DFT results

hybrid DFT (HSE06) gives Ta<sub>4</sub>Cr<sub>3</sub> (space group No. 139) a lowest zone-center optical phonon frequency (negative if imaginary) of -56.69 1/cm.
DFT-PBEsol gives ZrAgGa5 (space group P4/mmm) a lowest zone-center optical phonon frequency (negative if imaginary) of 44.09 1/cm.
DFT-PBEsol predicts that ordered Sc<sub>0.5</sub>Al<sub>0.5</sub>N (space group No. 156) (P = 7.5 GPa) has a lowest zone-center optical phonon frequency (negative if imaginary) of 227.2 1/cm, a direction-averaged lattice contribution to the thermal conductivity at 300 K of 73.77 W/(m K), a lattice thermal conductivity κ<sub>⊥</sub> (normal to c) at 300 K of 76.55 W/(m K), a κ<sub>L</sub> along the c axis at 300 K of 68.20 W/(m K) and an orientation-averaged phonon thermal conductivity at 300 K for isotopically pure material of 73.80 W/(m K).
PET-MAD-S 1.6 (machine-learned potential) predicts that LiGaSi (space group No. 194) has a lowest zone-center optical phonon frequency (negative if imaginary) of -108.3 1/cm.
PET-OMAD-S+D3(BJ) (machine-learned potential) gives ordered In<sub>0.75</sub>Ga<sub>0.25</sub>P<sub>0.75</sub>As<sub>0.25</sub> (space group No. 6) ((001)-plane biaxial strain: -2.25%, cell clamped out of plane) a lowest zone-center optical phonon frequency (negative if imaginary) of 43.67 1/cm.
PET-MAD-S 1.6 (machine-learned potential) predicts that Nb<sub>5</sub>Ni (space group No. 65) (P = 10 GPa) has a lowest zone-center optical phonon frequency (negative if imaginary) of 116.2 1/cm.
hybrid DFT (HSE06) predicts that Ag4ZrTe3S (space group Cm) has a lowest zone-center optical phonon frequency (negative if imaginary) of 33.62 1/cm.
DFT-PBEsol gives PtGe<sub>2</sub> (space group No. 58) (+1% (001) biaxial strain) a lowest zone-center optical phonon frequency (negative if imaginary) of 73.45 1/cm.